Computed values

| crystal | symmetry | system | method | remark | result |
|---|---|---|---|---|---|
| amorphous oxide with a metal composition of In:Ga:Zn = 2:1:1 | - | O atom (bonded to 3 In and 1 Ga; 2.90 Å from the defect) at an O vacancy with one H 3.4 Å away (charge -1; as H on metal; the missing O was bonded to 3 In and 1 Zn; the metals nearest to the vacant site are Ga at 1.6 Å, In at 1.7 Å, In at 2.4 Å, Zn at 3.0 Å and In at 3.6 Å) | LAK on r2SCAN geometries | such values missed their lab check; a learned potential made the glass; metals trap two of the electrons, and in HSE06 such forms are almost never as stable as charge +1 | ¹⁷O quadrupole coupling C_Q (eQV_zz/h) 2.47 MHz |
| amorphous In-Ga-Zn oxide (In:Ga:Zn = 1:3:6) | - | O atom (bonded to 1 In, 1 Ga and 2 Zn; to 1 Ga and 2 Zn without the defect; 3.55 Å from the defect) at interstitial H (charge -1; as a hydroxyl; nearest metals Zn at 2.5 Å, Ga at 2.5 Å, Zn at 2.5 Å, Ga at 2.7 Å and Zn at 3.0 Å) | DFT (r2SCAN) | such values missed their lab check; a learned potential made the glass; metals trap two of the electrons, and in HSE06 such forms are almost never as stable as charge +1; includes a lasting rearrangement of the glass | ¹⁷O quadrupole coupling C_Q (eQV_zz/h) -2.38 MHz; quadrupole asymmetry parameter η 0.81 |
| hydroxylated monoclinic HfO2(-111), with 2.3 terminal OH and 2.3 bridging OH per nm² | - | reaction O-Ta(NMe2)4* + H2O → O-Ta(NMe2)3(OH)* + HNMe2 (co-reactant's ligand exchange; following O-H* + Ta(NMe2)5 → O-Ta(NMe2)4* + HNMe2; the grafted Ta is bonded to one O and one OH of the surface), 1.31 nm² cell | RPBE//r2SCAN+rVV10 | not checked against measurements | E_ads of the unreacted molecule (negative = bound) -0.30 eV; reaction energy ΔE, separated reactants → separated products -2.20 eV; reaction energy for the lowest-energy site found, between separated reactants and separated products -1.79 eV; energy of reaction from isolated reactants to adsorbed products, before any product desorbs 0.69 eV |
| C₂H₄/Rh(100) adsorption system | - | - | RPBE//rev-vdW-DF2 | the same calculation in rev-vdW-DF2 missed its lab check on binding energies | adsorption Gibbs free energy ΔG_ads(T, p) at T = 200 °C and p = 10 Pa, harmonic approximation 0.50 eV; adsorption Gibbs free energy ΔG_ads(T, p) at T = 300 °C and p = 10 Pa, harmonic approximation 0.74 eV; adsorption Gibbs free energy ΔG_ads(T, p) at T = 400 °C and p = 10 Pa, harmonic approximation 0.97 eV |
| intermediate in the aqueous cleavage of the B-O bond of B(OH)2-OSi(OH)3 (a cluster model of borosilicate glass) by H3PO4 | - | 6 further explicit waters, etchant at 1 mol/L, associative path; at this point: adduct | B3LYP-D4/C-PCM | - | B–O(leaving group) distance 1.459 angstrom |
| otherwise H-covered 3C-SiC(001)-2×1 | - | reaction H(g) + SiH2Cl* → SiH2* + HCl(g) (abstraction by a radical) at a surface Si atom, a neighbouring Si bears H, 1.52 nm² cell | HSE06-D3(BJ)//r2SCAN+rVV10 | r2SCAN+rVV10 missed its lab check on barriers | activation barrier relative to the adsorbed state 0.56 eV; saddle-point energy relative to the separated reactants 0.52 eV; backward barrier from the adsorbed products 0.58 eV; overall energy barrier including desorption (largest rise from any state to a later one) 0.56 eV |
| the third transition state in the aqueous cleavage of the Si-O bond of SiF3-OSiH3 (a cluster model of SiO2) by water | - | no further explicit waters, etchant at 1 mol/L, associative path; at this point: Si-O breaks | B3LYP-D4/C-PCM | - | Si–O(leaving group) distance 2.484 angstrom; magnitude of the imaginary frequency ν‡ 49 cm^-1 |
| first transition state in the aqueous cleavage of the W-N bond of WO2(OH)-NHWO2OH (a cluster model of the oxidised surface of a nitride of W) by F⁻ | - | 3 further explicit waters, etchant at 1 mol/L, a path on which the metal first binds the new group; at this point: W-F forms and H transfer | B3LYP-D4/C-PCM | - | W–N(leaving group) distance 2.058 angstrom; magnitude of the imaginary frequency ν‡ 42 cm^-1; d(W–F) of the forming bond 2.709 angstrom; angle between the forming bond and the leaving-group bond 69 ° |
| amorphous oxide with a metal composition of In:Ga:Zn = 3:2:1 | - | In atom (bonded to 6 O; 3.86 Å from the defect) at an O vacancy holding two H (charge +2; as one H on metal and a hydroxyl; the missing O was bonded to 1 In, 1 Ga and 1 Zn; nearest metals Zn at 1.9 Å, Ga at 1.9 Å, In at 2.3 Å, Ga at 3.3 Å and In at 3.7 Å) | DFT (r2SCAN) | not checked against measurements; a learned potential made the glass; without the cell's charged background, about 0.2 eV higher per unit of positive charge; with the core hole its sign may differ | In 1s binding energy shift in the initial-state approximation, relative to the In mean in the pristine film 0.23 eV; In 1s binding energy shift without final-state effects, relative to the same atom in the absence of the defect -0.06 eV |
| step Si₃H₈* + F* -> SiH₃SiH₂SiH₂* + HF* on Si-terminated tetragonal MoSi₂(112) at 14.5 F per nm² precoverage | - | supercell area of 1.24 nm² | rev-vdW-DF2 | this method missed its lab check on clean surfaces' barriers; the surface itself rearranges; the layer rearranges into a lower form than its reference; the layer has a lower arrangement that the search missed; the barrier may be far too high, as the path may not begin at the reactant's lowest pose; the layer rearranges into a higher form than its reference, and a lower one may exist; may include a further rebuilding of the surface | activation barrier from reactants adsorbed at infinite separation 3.28 eV |
| Ge(001)–GeO₂ interface | - | Ge atom (bonded to 3 Ge at 2.47 to 2.49 Å; 0.0 Å from the defect's centre; 1.3 Å into the Ge from the interface) at a Ge dangling bond (backed by three Ge) (charge -1; 1.3 Å into the Ge from the interface) in a stack | PBEsol ΔSCF on HSE06 geometries | atoms' shifts narrowly missed their lab check; one small model of the interface | Ge 2p core-level shift (CLS) referenced to the same atom in the defect-free cell -0.94 eV; Ge 2p core-level shift in the initial-state approximation, with respect to the same atom in the absence of the defect -0.83 eV; final-state contribution to the Ge 2p core-level shift relative to the same atom without the defect -0.11 eV |
| SiH₃N(CH₃)₂ on MnP-type RhSi(011) (axes b < a < c), Si termination, precovered with 10.1 F per nm² | - | supercell area of 1.58 nm² | rev-vdW-DF2 | the surface itself rearranges; the layer rearranges into a lower form than its reference; it may split as it lands; the layer has a lower arrangement that the search missed; may include a further rebuilding of the surface | minimum adsorbate–surface H–Rh distance 1.83 angstrom; d_C–N of the adsorbed species 1.46 angstrom; d_N–Si of the adsorbed species 1.70 angstrom; maximum Si–H bond distance in the adsorbate 1.65 angstrom |
| β-silicon nitride | P6₃/m | Ti–C defect pair (Ti_Si–C_Si), charge +1, spin 1/2, about C1 symmetry, nucleus: N with 3 Si at 1.73 Å, 2.8 Å from the atom with the most spin | DD-PBE0 on HSE06 geometries | - | isotropic hyperfine parameter A_iso of ¹⁴N 1.52 MHz; ¹⁴N anisotropic hyperfine constant b (A∥ = a + 2b) 1.18 MHz; ¹⁴N NQCC -2.31 MHz; Voronoi spin population of the atom 0.017 electrons |
| clean GaN(101̄0) surface | - | F atom (bonded to Ga of the surface; F-surface Ga 1.78 Å) of reacted SF6 (split into F3S (on N), F (on N) and 2 × F (on Ga)), coverage 1.01 × 10¹⁴ cm⁻² | r2SCAN ΔSCF on r2SCAN+rVV10 geometries | not checked against measurements; other products may be lower | F 1s XPS chemical shift referenced to the F atom bonded to S in the free SF₆ molecule -6.25 eV; initial-state contribution to the F 1s core-level shift relative to F bonded to S in gas-phase SF₆ -3.77 eV; electronic relaxation part of the fluorine 1s XPS shift, referenced to F attached to S in SF₆ vapour -2.48 eV |
| bare α-Al2O3(0001) | - | ligand transfer O* + Hacnac → O-H* + acnac* (acnac = 4-iminopent-2-en-2-olate), which hands acnac to a top Al atom (originally bonded to 3 O), 1.37 nm² cell | rev-vdW-DF2//r2SCAN+rVV10 | not checked against measurements | adsorption energy E_ads prior to reaction, with negative values for exothermic adsorption -2.28 eV; reaction energy referenced to the separated reactants -2.65 eV; reaction energy relative to the separated reactants, surface in its most stable configuration found -2.78 eV |
| ordered Ga₀.₇₅Al₀.₂₅P | P4̄3m | Sc incorporated on the Al sublattice (Sc_Al), alloy with ordered site occupancies | r2SCAN with HSE06 band edges | - | sole stable charge state 0.00 e |
| HCOOH* dissociation to COOH* + H* on C₂H₅/Ru(0001) with 4.9 C₂H₅ species/nm² | - | supercell area of 1.02 nm² | harmonic transition-state theory on RPBE//rev-vdW-DF2 | the layer has a lower arrangement that the search missed; the search may have missed a lower arrangement of the layer; the barrier may be far too high, as the top wasn't joined to the reactant; no saddle, as the path falls straight to the products | log10 of the reverse reaction rate per site in s⁻¹ at unit coverages and 300 °C 4.1 |
| baddeleyite (zirconium oxide) | - | vanadium incorporated on the Zr sublattice, charge 0, spin 1/2, about C1 symmetry, nucleus: Zr with 7 O at 2.04 to 2.29 Å, 3.15 Å from the atom with the most spin | hybrid DFT (HSE06) | hardly checked against measurements for such a metal; the isotropic part lacks core polarization | ⁹¹Zr anisotropic hyperfine coupling constant b (A∥ = a + 2b) -1.07 MHz |
| Si(100)-(2×1), with one H on each dimer atom | - | etch step Cl(g) → Cl (on its neighbour Si), with the surface's Si-Si parted (the first reaction of Cl• near the Si-Si back bond of (*Si)2(*SiH)SiCl), 1.18 nm² cell | RPBE//r2SCAN+rVV10 | r2SCAN+rVV10 missed its lab check on barriers; a barrierless path may exist; another bond may react more easily; its electronic state is in doubt; semilocal DFT tends to lower or remove radicals' barriers; the etchant has already bound at the start; the path was followed in a higher electronic state; the saddle may be that of another motion | forward activation energy, relative to the initial state (IS) 0.10 eV |
| a-In-Ga-O (cation ratio In:Ga = 1:5) | - | O atom (bonded to 3 Ga; 3.79 Å from the defect) at interstitial H (charge +1; as a hydroxyl; nearest metals Ga at 2.4 Å, Ga at 2.5 Å, Ga at 2.6 Å, Ga at 2.8 Å and Ga at 3.1 Å) | DFT (r2SCAN) | not checked against measurements; a learned potential made the glass; includes a lasting rearrangement of the glass; without the cell's charged background, about 0.2 eV higher per unit of positive charge; with the core hole its sign may differ | O 1s binding energy shift in the initial-state approximation, relative to the O mean in the pristine film 0.16 eV; O 1s binding energy shift without final-state effects, relative to the same atom in the absence of the defect -0.02 eV |
| gas-phase dipolar dissociation e⁻ + Sb(CF₃)₂ → Sb(CF₃)⁻ + CF₃⁺ + e⁻ | - | - | CCSD(T)//ωB97X-D3(BJ) | not checked against measurements | thermochemical threshold Eth(0 K) 9.33 eV |
| I2 adsorbed on Al-terminated D023-ZrAl3(110) | - | - | detailed balance with unit sticking on RPBE//rev-vdW-DF2 | the same calculation in rev-vdW-DF2 missed its lab check on binding energies; some starts fell apart, so it may be short-lived | log10 of the desorption rate constant in s⁻¹ at 200 °C 4.3; log10 of the desorption rate constant in s⁻¹ at 300 °C 6.2; log10 of the desorption rate constant in s⁻¹ at 400 °C 7.5 |
| bare rutile SnO2(110) | - | ordered monolayer of the phosphonic acid C2H7O3P (R-PO(OH)2 → RPO3H* + H*, R = ethyl, H* on a surface anion), 4.66 molecules per nm², 2 per cell | BEEF-vdW on rev-vdW-DF2 geometries | not checked against measurements; sensitive to the slab's thickness; not every molecule is bonded to the surface | reaction energy per molecule relative to the uncoated surface and gas-phase molecules (negative = favorable) -2.12 eV |
| Cl diffusion along the coincidence interface of Cu(001) with TiN(001) | - | 13:9 heterointerface supercell, azimuthal angle 33.7°, misfit strain of 1.5% and 1.5% accommodated in TiN | RPBE | the same calculation in r2SCAN missed its lab check; an idealized interface | segregation energy relative to the most stable site in bulk Cu (negative = favourable) -1.69 eV |
| (0001) slab in vacuum with 7 cation layers cleaved from bulk wurtzite AlN (space group P6_3mc) | - | 2×2 surface cell, positive face with 3 OH⁻ added, negative face with 3 H⁺ added, 1 La replacing Al per 33 Å² cell, located in the positive face's outermost cation layer | PBEsol on r2SCAN+rVV10 geometries | not checked against measurements; includes a lasting rearrangement of the host; sensitive to the arrangement of H | change in the vacuum level difference across the slab relative to the undoped slab (positively polarised face minus negatively polarised face) -0.69 eV |
| amorphous HfOF₂ | - | reaction Hf(NMe2)2* + 2 F* → Hf vacancy + HfF2(NMe2)2(g) at a top Hf atom (originally bonded to 6 F), 1.39 nm² supercell | rev-vdW-DF2//r2SCAN+rVV10 | not checked against measurements; one site of one small amorphous model | energy required for desorption of the etch product 2.83 eV |
| amorphous Ga-Zn oxide (Ga:Zn = 1:5) | - | Zn atom (bonded to 4 O at 1.91 to 2.02 Å), defect-free, quenched sample 3 | DFT (r2SCAN) | such values missed their lab check; a learned potential made the glass | C_Q (e²qQ/h) of ⁶⁷Zn 13.4 MHz; quadrupole asymmetry parameter η 0.53 |
| water attack on the SiN_x model cluster SiF₃-N(SiH₃)₂ in the aqueous phase with rupture of the Si–N bond | - | 4 additional explicit water molecules, pure water, associative mechanism | PBE0-D3(BJ)/SMD//B3LYP-D4 | this method missed its lab check; no saddle was found, so a constrained structure stands in for it | first transition-state free energy referenced to the reactants at infinite separation (silicon–oxygen bond formation, 25 °C) 34.1 kJ/mol |
| reaction RuCp2* → Ru(Cp)* + (Cp)* on Al/Ru-terminated RuAl(110) | - | - | harmonic transition-state theory on r2SCAN+rVV10//rev-vdW-DF2 | the same calculation in rev-vdW-DF2 missed its lab check on barriers; the path may rise further; only an estimate, as no saddle converged; the slab's lower magnetic state isn't used | decadic logarithm of the forward rate coefficient in s⁻¹ at 200 °C -5.6; decadic logarithm of the forward rate coefficient in s⁻¹ at 300 °C -2.4; decadic logarithm of the forward rate coefficient in s⁻¹ at 400 °C -0.2; log10 of the reverse reaction rate per site in s⁻¹ at unit coverages and 300 °C -21.0; log10 γ at 300 °C, γ = reaction probability per gas-surface collision -10.1 |
| clean Ge(111)-2x2, adatom model | - | reaction H2S(g) → SH* + H* (dissociative adsorption; SH goes to the Ge adatom and H to the Ge rest atom) at an adatom and the nearest rest atom (bare Ge and bare Ge), 1.66 nm² supercell | r2SCAN+rVV10 | this method missed its lab check on barriers | activation barrier relative to the adsorbed state 0.20 eV; saddle-point energy relative to the separated reactants -0.11 eV; activation energy of the reverse reaction 1.06 eV; overall energy barrier (largest rise from any state to a later one) 0.20 eV |
| gaseous SiMe3(dmae) | - | name: (2-dimethylaminoethoxy)trimethylsilane | binary-encounter-Bethe (BEB) theory on G0W0 levels//ωB97X-D3(BJ) | not checked against measurements | electron energy E_max at peak ionization cross section 74 eV |
| Ru in the Σ5 (001) twist grain boundary of FCC Cu | - | solute on the Cu site 2.8 Å away from the interface plane, boundary area of 0.64 nm² per solute atom | DFT (r2SCAN) | this method missed its lab check | E_seg vs. substitutional solute in bulk Cu (E_seg < 0: segregation favored) -0.04 eV |